Computed values

Compound & Space group & System & Method & Remark & net atomic charge of Re from Bader analysis, defect charge state +3 [e] & net atomic charge of Re from Bader analysis, defect charge state +2 [e] & net atomic charge of Re from Bader analysis, defect charge state +1 [e] & net atomic charge of Re from Bader analysis, defect charge state -1 [e] \\
\hline
ceria (CeO2) & Fm-3m & rhenium on the cerium site & r²SCAN & this charge state isn't settled & 3.06 & 2.86 & 2.63 & 2.52 \\